Calculated properties

HSE06 ΔSCF on r2SCAN+rVV10 geometries gives a surface Y atom (bonded to 5 O; 1.2 Å below the surface's top heavy atom; one of 3 alike) of hydroxyl-terminated bixbyite Y2O3(111) with 3.1 bridging OH groups per square nanometer (remark: its lab check passed, but had no case like this; less sure for a transition metal in a compound) an Y 3d5/2 binding energy shift relative to the substrate peak of 0.12 eV.